Simulation summary

## tetragonal Ni2CuSn (I4/mmm, #139)
PET-MAD-S 1.6 (machine-learned potential) results
remark: without LO-TO splitting
highest Γ-point phonon frequency: 240 1/cm